Simulation summary

non-crystalline In-Ga oxide of metal composition In:Ga = 1:2, Ga atom (bonded to 5 O at 1.87 to 1.98 Å) (the higher in coupling of 2 such), defect-free quenched configuration #7; LAK on r2SCAN geometries (remark: such values missed their lab check; a learned potential made the glass); C_Q (e²qQ/h) of ⁷¹Ga: 12.5 MHz
amorphous In-Ga-Zn-O (In:Ga:Zn = 1:4:1), Ga atom (bonded to 4 O at 1.83 to 1.91 Å) (the 2nd highest in coupling of 3 such), defect-free quenched configuration #8; LAK on r2SCAN geometries (remark: such values missed their lab check; a learned potential made the glass); C_Q (e²qQ/h) of ⁷¹Ga: 10.7 MHz